{"formula": "RbNiSbO4", "sg": "R-3", "xc": "PBE+U", "net spin moment [Bohr magnetons per atom]": 0.00}
{"formula": "VCl3", "sg": "R-3", "case": "under biaxial strain of +1.5% in the (0001) plane, other dimensions fixed", "xc": "rVV10", "remark": "not the ground state", "net spin moment [Bohr magnetons per atom]": 0.00}
{"formula": "VFe2Co", "sg": "P4/mmm", "case": "+0.75% [100] uniaxial strain", "xc": "rev-vdW-DF2", "remark": "doubtful", "net spin moment [Bohr magnetons per atom]": 1.06}
{"formula": "Ba3Fe3In2", "sg": "P63/mmc", "xc": "PBE", "net spin moment [Bohr magnetons per atom]": 0.76}
{"formula": "V4Pd2AlBi", "sg": "Cm", "case": "using the Mn4Pd2AlBi cell parameters", "xc": "PBEsol", "net spin moment [Bohr magnetons per atom]": 0.05}
{"formula": "NiRhCo2", "sg": "P3m1", "xc": "revTPSS", "net spin moment [Bohr magnetons per atom]": 1.20}
{"formula": "SrAuMnAs2", "sg": "I-4m2", "xc": "optB88-vdW", "net spin moment [Bohr magnetons per atom]": 0.80}
{"formula": "Mn2CuSSe2", "sg": "P3m1", "xc": "PBE", "net spin moment [Bohr magnetons per atom]": 1.43}